DFT results

crystal & space group & system & functional & remark & result \\
\hline
a-SiCN:H with 39 at.% H (modeled as Si$_{36}$N$_{22}$C$_{28}$H$_{54}$) & - & reaction Si-H + HCl → Si-Cl + H2 of one molecule with one Si-H bond, at one 1.5 Å Si–H bond selected for a low transition-state energy, attacked Si coordinated by 1 H, 2 N and 1 C, leaving H by 1 Si & rev-vdW-DF2 on r2SCAN+rVV10 geometries & barely checked against measurements; the glass is a bond-switching model; probably about 0.2 eV too low, to judge by coupled cluster on molecules & ΔE‡ (relative to the separated gas molecule and glass) 0.51 eV; E$_{TS}$ − E(lowest state of the molecule beside the bond) 0.15 eV \\
orthorhombic LuRhGe & Pnma, #62 & r2SCAN-optimized geometry with lattice parameters b < a < c & LAK & - & average carrier speed at the Fermi level 4.48 ×10⁵ m/s \\
tetragonal La$_{2}$NiGa$_{10}$ & I4/mmm, #139 & r2SCAN-relaxed structure & r2SCAN + spin-orbit coupling & - & product of bulk resistivity and electron mean free path for current along a, with constant mean free path 23.0 ×10⁻¹⁶ Ω m²; ρλ along the c axis at constant λ 64.4 ×10⁻¹⁶ Ω m²; product of bulk resistivity and electron mean free path ρ$_{0λ}$ (constant λ, conductivity averaged over directions) 29.2 ×10⁻¹⁶ Ω m² \\
amorphous Al$_{2}$O$_{3}$ on an amorphous InGaZn$_{4}$O$_{7}$ substrate & - & O vacancy with added 2 F (charge 0; 0.9 Å into the amorphous Al2O3 from the interface; nearest its centre are F at 0.8 Å, Al at 1.5 Å and F at 1.7 Å) in a stack & PBEsol on HSE06 geometries & atoms' shifts narrowly missed their lab check; one small model of the interface & initial-state Al 2p binding energy shift due to the defect, for a single atom 1.5 Å from the defect centre 0.20 eV; initial-state Al 2p binding energy shift due to the defect, for a single atom 2.0 Å from the defect centre 0.66 eV; defect-induced ΔE$_{B}$(O 1s) (initial state, one atom 2.4 Å from the defect center, lower of 2 distinct values there) -0.59 eV; change in O 1s binding energy on introducing the defect (initial-state model, single atom, higher in value of 2 kinds of site 2.4 Å from the defect centre) -0.25 eV; initial-state O 1s binding energy shift due to the defect, for a single atom 2.5 Å from the defect centre 0.03 eV; initial-state Al 2p binding energy shift due to the defect, for a single atom 2.9 Å from the defect centre -0.09 eV \\
4H-SiC & P6$_{3}$mc, #186 & interstitial H next to interstitial N, total magnetic moment 1 μB for q = +1 and 0 μB for q = 0 & DFT (r2SCAN) & such energies were too low in their lab check & photon energy of vertical emission on electron capture at charge +1, if radiative 1.83 eV; E$_{abs}$ for hole photoemission to the valence band from q = +1 (vertical) 0.77 eV \\
pseudomorphic Ru film on Mg(0001) & - & - & RPBE & the same calculation in r2SCAN+rVV10 missed its lab check on wetting & wetting energy per atom for monolayer 1 (relative to unstrained bulk metal, negative if wetting is favorable) 1.91 eV; energy cost per atom of growing monolayer 2 from strain-free bulk metal 0.52 eV; energy cost per atom of growing monolayer 3 from strain-free bulk metal 0.78 eV; change in surface energy on adding the first monolayer, relative to the bulk metal 3.38 J m⁻²; average energy per atom to desorb the whole first monolayer as free atoms 4.07 eV; energy of the substrate-capped first monolayer relative to the uncapped overlayer, per film atom -1.17 eV \\
N$_{2}$H$_{4}$ adsorbed on the MeCp-precovered Ir(111) surface (1.2 MeCp/nm²) & - & in-plane cell area 1.61 nm² & r2SCAN+rVV10//rev-vdW-DF2 & the same calculation in rev-vdW-DF2 missed its lab check on clean surfaces & adsorption energy (negative values indicate binding) -1.63 eV \\
gaseous AsFBr⁻ & - & singlet, anion of: bromofluoroarsenic & r2SCAN-D4//ωB97X-D3(BJ) & a ground state's spin is unsure & ΔE$_{elec}$(triplet − singlet) -0.04 eV \\